Calculations on a surface Mo atom (bonded to 10 Mo, and to C and W of the adsorbate; level with the adsorbate-free surface's top heavy atom) beside the adsorbed product of the step W(CO)6 → W(CO)5* + CO* on bare Mo(110) surface (surface coverage 0.89 nm⁻²) with RPBE ΔSCF on r2SCAN+rVV10 geometries (remark: its lab check passed, but had no case like this; the product may have lower forms) yield a BE(Mo 3d5/2) relative to the Fermi edge with single-line experimental calibration of 227.68 eV and a Mo 3d5/2 BE shift from the substrate signal of -0.22 eV.